First-principles data

orthorhombic PtBi2, crystal structure from r²SCAN, cell edges a, b, c in order of increasing length by DFT-r2SCAN (remark: without dispersion, so weakly bound layers or chains may lie too far apart) → areal ballistic conductance for transport normal to the (111) plane 0.180 ×10¹⁵ S/m²
isolated Ti atom on defective free-standing ML 1T-TiS2 (one V_S, upper S sublayer) by r²SCAN+rVV10 (remark: this method missed its lab check; a lower state that displaces an atom of the sheet isn't counted) → E_bind at the most favourable binding site, free-atom reference, positive when bound 4.99 eV, energy relative to bulk Ti at its deepest site -0.12 eV, energy relative to an adatom on the pristine sheet at its deepest site 0.46 eV
*AlHCl → *AlCl + *H on the Al/Ni-terminated NiAl(110) facet by rev-vdW-DF2 (remark: this method puts whole depositions too far uphill) → surface reaction energy ΔE, each adsorbate in its own cell -0.17 eV
CH3NC(CH3)NCH2 on Al-terminated RuAl(100) by RPBE//rev-vdW-DF2 (remark: the same calculation in rev-vdW-DF2 missed its lab check on binding energies) → ΔG_ads (harmonic approximation, 200 °C, 10 Pa) -0.80 eV, ΔG_ads (harmonic approximation, 300 °C, 10 Pa) -0.49 eV, ΔG_ads (harmonic approximation, 400 °C, 10 Pa) -0.18 eV
ZnO (space group P63mc) doped with 2.6×10²¹ cm⁻³ Cd (6.25% of the Zn sublattice), periodic dopants in charge state q = 0, undoped lattice parameters from r2SCAN, w/o SOC by DFT-r2SCAN (remark: not checked against measurements) → number of free carriers each dopant contributes to the host bands 0.00
a-Ga-Zn-O (cation ratio Ga:Zn = 1:5), Zn atom (neighbours O at 1.94, 1.95 and 2.02 Å; nearest metal Zn at 2.76 Å; 1.75 Å from the defect) at an O vacancy (charge +1; the missing O was bonded to 4 Zn; nearest metals Zn at 1.8 Å, Zn at 1.9 Å, Zn at 2.4 Å, Zn at 3.0 Å and Zn at 3.1 Å) by DFT-r2SCAN (remark: not checked against measurements; a learned potential made the glass; the isotropic part lacks core polarization; this form is never the stable one in HSE06) → isotropic HFCC of ⁶⁷Zn 217 MHz, smallest-magnitude principal component of the zinc-67 hyperfine interaction 206 MHz, intermediate-magnitude ⁶⁷Zn A-tensor principal component 207 MHz, ⁶⁷Zn hyperfine principal value (largest in magnitude) 237 MHz
Ru2Al3 (I4/mmm), N migration by the interstitial mechanism by PBEsol on rescaled r²SCAN geometries (remark: not checked against measurements; reaching this path from the most stable site may cost more) → migration barrier for 3D diffusion without ZPE correction 2.23 eV, 3D diffusion barrier with r2SCAN zero-point correction 2.20 eV
polar o-phase (Pca21) Hf0.5Zr0.5O2 (001) film with 6 layers of metal ions and vacuum on both sides, alternating hafnium and zirconium planes, polar c axis, oxygen replaced with fluorine in a 1:2 ratio, 2 O replaced for every 26 Å² of each face, faces designated by the polarization as cut by HSE06 on r²SCAN+rVV10 geometries (remark: not checked against measurements; the film left that phase as it relaxed, and what it became depends on the search; the k-mesh can miss a band edge) → ionisation energy E_I on the P+ side 8.57 eV, ionisation energy I of the surface with negative bound charge 8.57 eV, E_ea (positively polarised face) 3.02 eV, E_ea (negatively polarised face) 3.02 eV, calculated band gap (counting any surface states) 5.55 eV
In3AlAs4 (P-43m), substitutional Sn on the Al site (Sn_Al), alloy with ordered site occupancies by r²SCAN+rVV10 with HSE06 band edges + a hydrogenic model with r²SCAN's band mass (remark: spin-orbit coupling matters here, and is left out; this method missed its lab check) → trap level E_t − E_v (+1/0) 1.03 eV, trap depth E_c − E_t (+1/0) 0.00 eV
Ta (Im-3m), substitutional Ni atom (Ni_Ta) by LAK + defect scattering theory → dilute-limit defect resistivity per at.% 4.16 μΩ cm per at.%
cluster of 5 Ir atoms on Ru(0001), lowest-energy flat-lying configuration by r²SCAN+rVV10 → shortest Ir-Ir distance in the cluster 2.58 angstrom, d_min to surface Ru 2.48 angstrom, net Bader charge of the cluster -1.08 e, cluster-projected net spin moment, Hirshfeld scheme 1.3 μ_B, cluster–substrate binding energy excluding the relaxation of the detached cluster (positive = bound) 17.39 eV
interstitial O near the interface of amorphous HfO2 on amorphous SiO2, 0.3 Å into the amorphous HfO2 from interface 2, bonded to 2 O at charge +2, bonded to 1 Hf + 1 Si at charge -2, Fermi level at the VBM of amorphous HfO2, against O2 molecules by DFT-HSE06 (remark: one site in one model; includes a wider rearrangement of the stack; not converged with the cell's size; its depth differs with its charge; not checked against measurements) → ΔH_f (q = -2) 3.95 eV
α-AlF3(01-12) at its fivefold site, reaction Al* + 3 F* + Zn(C2H5)2(g) → Al vacancy + AlF2(C2H5)(g) + ZnF(C2H5)(g) at a top Al atom (originally bonded to 5 F), 1.92 nm² cell by ωB97M-V//r²SCAN+rVV10 (remark: r2SCAN+rVV10 missed its lab check on which materials etch) → energy of the overall reaction per atom removed 6.00 eV
beryllium–lanthanum neutral-atom pair in isolation, lowest electronic state located, positive if the negative end points away from La by scalar-relativistic r²SCAN → electric dipole moment at an internuclear distance of 0.9 Å 2.13 D, electric dipole moment at an internuclear distance of 1 Å 2.89 D, electric dipole moment at an internuclear distance of 1.1 Å 3.59 D, electric dipole moment at an internuclear distance of 1.2 Å 4.20 D, electric dipole moment at an internuclear distance of 1.3 Å 4.70 D, electric dipole moment at an internuclear distance of 1.4 Å 5.10 D
InGaZnO4 (P2/m), substitutional Mn on the Ga site (Mn_Ga), Ga and Zn ordered in rows, charge +2, spin 1, about Cs symmetry, nucleus: Mn with 5 O at 1.67 to 2.09 Å, part of the defect and with the most spin by r²SCAN on HSE06 geometries → net spin within the atom's Voronoi cell 1.890 electrons
a-Si3N4 slab terminated by NH2 (4.3 nm⁻²) and NH (4.3 nm⁻²), bis(ethylcyclopentadienyl)ruthenium adsorbed on a full inhibitor layer of butyltrihydroxysilane (bound by Si(nBu)(OH)3 + NH2* → SiC4H11O3* + NH3; 3.4 per nm²), less one molecule per cell,, 1.16 nm² surface unit cell by optB88-vdW//r²SCAN+rVV10 (remark: not checked against measurements; one patch of a glass that a learned potential made; the reference layer relaxed to a lower form; the slab has a lower form) → adsorption energy for molecular (undissociated) adsorption, negative if favourable -1.63 eV